At the PBEsol level, orthorhombic ordered Ga0.75Al0.25P0.25As0.75 [Pmm2] shows a volume of 22.1 Å³/atom.